- rhombohedral BaCaF₂Br₂ [R3m, no. 160]: PBE+D3 mh* (harmonic average over directions) 1.792 m₀
- tetragonal HgBr [I4/mmm, no. 139]: HSE06@PBE calculated minimum vertical band gap 3.353 eV
- monoclinic ordered CdS₀.₅Se₀.₅ [C2/m, no. 12]: MACE-MPA-0 (machine-learned potential) cell volume per atom 22.3 A^3/atom
- CoCuAl [P3m1]: EAM (force field) (remark: doubtful: it relaxed to a cell whose proportions differ from the given one's by over 8%) polycrystalline shear modulus in the Voigt-Reuss-Hill approximation 30.17 GPa, Young's modulus (Voigt–Reuss–Hill average) 80.70 GPa, elastic stiffness coefficient c11 133.8 GPa, elastic stiffness coefficient c12 60.80 GPa, elastic stiffness coefficient c13 49.35 GPa, elastic stiffness coefficient c33 159.0 GPa
- Ca3SiS [Imma]: PBEsol Debye temperature from elastic wave velocities 311.0 K
- CuPt-ordered GaP₀.₅As₀.₅: GFN1-xTB (tight binding) cell volume per atom 23.2 A^3/atom
- cubic Ir₃ZnN [Pm-3m, no. 221]: PBE cell volume per atom 13.5 A^3/atom
- GaAlP2 [P3m1]: PBE mh* (harmonic average over directions) 0.315 m₀
- GaAlNAs [Pmm2]: PBE calculated density 4.647 g/cm^3, nearest-neighbor distance averaged over all atoms 2.115 Å, lattice parameter a 3.519 Å, lattice parameter b 3.678 Å, unit-cell parameter c 5.124 Å, avg. NN distance at the As site (4 neighbors) 2.403 Å
- InGaS2 [R3m], +2% biaxial strain in the (0001) plane, other dimensions held: r²SCAN+D4 calculated VBM–CBM gap 1.04 eV
- ordered Zn₀.₅Hg₀.₅Br₂, free-standing 2D crystal, +3.6% biaxial strain in its plane: SCAN IP 7.26 eV
- ZnCdSi2O6 [Cm], +1.5% biaxial strain in the (010) plane: HSE06@PBE calculated minimum vertical band gap 2.873 eV
- AlBNP [P-6m2]: PET-MAD-S 1.6+D3(BJ) (machine-learned potential) cell volume per atom 14.3 A^3/atom
- monoclinic Ta₂TiNbV₂C₄ [Pm, no. 6]: MACE-MPA-0 (machine-learned potential) incompressibility 253 GPa
- trigonal ordered Zn₀.₅Hg₀.₅S [P3m1, no. 156]: LDA effective mass of electrons 0.07 m₀
- cubic Cs₂AgYCl₆ [Fm-3m, no. 225]: PBE cell volume per atom 31.8 A^3/atom
- hexagonal Ti₄InAlP₂ [P-6m2, no. 187]: PBE calculated density 4.660 g/cm^3, nearest-neighbor distance averaged over all atoms 2.523 Å, lattice parameter a 3.389 Å, unit-cell parameter c 14.16 Å, avg. NN distance at the P site (6 neighbors) 2.393 Å
- rhombohedral InGa₂AlSe₆ [R3, no. 146], -1% uniaxial strain along [0001]: PBEsol strain averaged over the two transverse directions 0.257 %
- tetragonal Ba₂SnTiO₆ [P4/mmm, no. 123], +1.5% shear strain between [100] and [001]: optB88-vdW mh* (harmonic average over directions) 1.134 m₀
- trigonal YScAlN₃ [P3m1, no. 156], +1.6% uniaxial strain along [1-100]: PBE cell volume per atom 11.6 A^3/atom
- monoclinic NiAl [C2/m, no. 12], -2% biaxial strain in the (010) plane: SCAN density of states within about 0.2 eV of the Fermi energy 0.471 states/eV per atom
- hexagonal BaPd₅ [P6/mmm, no. 191]: MACE-MPA-0 (machine-learned potential) polycrystalline shear modulus in the Voigt-Reuss-Hill approximation 39.00 GPa, Young's modulus (Voigt–Reuss–Hill average) 101.5 GPa, elastic stiffness coefficient c11 122.4 GPa, elastic stiffness coefficient c12 60.05 GPa, elastic stiffness coefficient c13 62.90 GPa, elastic stiffness coefficient c33 157.4 GPa
- cubic Na₄MoWO₈ [F-43m, no. 216], +2.4% uniaxial strain along [110], other dimensions held: r²SCAN calculated minimum vertical band gap 4.931 eV
- Ba2RuNbO6 [P4/mmm], +0.8% biaxial strain in the (110) plane: PBE (remark: doubtful) spin polarization near the Fermi level -38.77 %, largest local magnetic moment (spin contribution) 0.929 Bohr magnetons